Al (averaged over orientations, single crystal with fully diffuse surfaces) was studied in PBEsol + a Boltzmann size-effect model (remark: not checked against measurements), where its line resistivity at 295 K (5 nm CD, aspect ratio 1) equals 12.1 uOhm cm, its line resistivity at 295 K (10 nm CD, aspect ratio 1) equals 7.23 uOhm cm, its line resistivity at 295 K (20 nm CD, aspect ratio 1) equals 4.75 uOhm cm and its line resistivity at 295 K (50 nm CD, aspect ratio 1) equals 3.25 uOhm cm.
an O vacancy with added N near the interface of amorphous Al2O3 on amorphous InGaZnO4 (1.4 Å into the amorphous Al2O3 from interface 2) was studied in HSE06 (remark: one site in one model; a nearby site is lower; a lower state of another sort isn't counted; a lower structure may be missing; includes a wider rearrangement of the stack; not checked against measurements), where its binding energy of N relative to a free N atom (positive if bound), Fermi level at the VBM of amorphous InGaZnO₄ equals 2.86 eV and its dissociation energy for release of a free N atom, EF at midgap of a-InGaZnO₄ equals 1.55 eV.
Within transition-state theory on rev-vdW-DF2//r2SCAN+rVV10, the reaction O-SiMe3* + SiCl4 → O-SiCl3* + SiMe3Cl (inhibitor's displacement; following O-H* + SiMe3(NMe2) → O-SiMe3* + HNMe2; the grafted Si is bonded to one O of the surface) on α-cristobalite SiO₂(101) with single silanols (one OH per surface Si) at 4.9 per nm² (1.63 nm² cell) (remark: not checked against measurements) is found to have a log10 r (r in s⁻¹ per free site), from the gas phase at 1 Torr and 100 °C of -34.1, a log10 r (r in s⁻¹ per free site), from the gas phase at 1 Torr and 200 °C of -27.0, a log10 r (r in s⁻¹ per free site), from the gas phase at 1 Torr and 300 °C of -22.4, a log10 r (r in s⁻¹ per free site), from the gas phase at 1 Torr and 400 °C of -19.1, a log k (base 10, s⁻¹) referenced to the adsorbed state, T = 100 °C of -27.4 and a log k (base 10, s⁻¹) referenced to the adsorbed state, T = 200 °C of -19.5.
Within PBE0-D3(BJ)//ωB97X-D3(BJ), the abstraction reaction WCl₆ + H → WCl₅ + HCl in the gas phase (remark: the same calculation in ωB97M-V missed its lab check on activation energies; a lower saddle may exist; strong spin-orbit coupling is left out) is found to have an enthalpic barrier at 298 K from infinitely separated reactants along the doublet reaction path of -5.9 kJ mol⁻¹.
Within ωB97M(2)//PBE0-D3(BJ), the gas-phase reaction Al(tBu)3 → AlH(tBu)2 + Me2C=CH2 (remark: not checked against measurements) is found to have a ΔH_rxn at 298 K of 81.4 kJ mol⁻¹.
A free-standing 0.86 nm diameter [110] nanowire of NiAl (space group Pm-3m) (20 atoms per repeat, as Al10Ni10, 300 K, current along the wire) was studied in PBEsol on rescaled r2SCAN geometries (remark: not checked against measurements), where its ballistic conductance equals 5.71 G₀, its specific ballistic conductance Gb/A equals 0.764 ×10¹⁵ S/m², its ballistic conductance per unit area relative to bulk equals 0.741 and its CRTA conductivity divided by the bulk value at identical τ equals 0.440.
Within LDA, wurtzite AlN co-doped with B (4.17% of cation sites) and Lu (4.17% of cation sites) (stress-free, one quasi-random Al44B2Lu2N48 cell, single domain) (remark: the same calculation in r2SCAN+rVV10 missed its lab check) is found to have a piezoelectric coefficient d33 of 6.5 pm/V, a piezoelectric coefficient d31 of -2.7 pm/V, a piezoelectric coefficient d15 of -3.2 pm/V and a piezoelectric strain coefficient d33,f of a laterally clamped film, along c of 4.64 pm/V.
the first transition state in the aqueous cleavage of the Ti-N bond of Ti(OH)3-NHTi(OH)3 (a cluster model of the oxidised surface of a nitride of Ti) by H2PO4⁻ (3 further explicit waters, etchant at 1 mol/L, a path on which the metal first binds the new group; at this point: Ti-O forms) was studied in B3LYP-D4/C-PCM, where its Ti-N bond distance (bond to the leaving group) equals 2.042 Å, its magnitude of the unstable-mode frequency equals 79 1/cm, its incipient Ti–O bond length equals 3.080 Å and its entering group–reaction centre–leaving group angle equals 65 deg.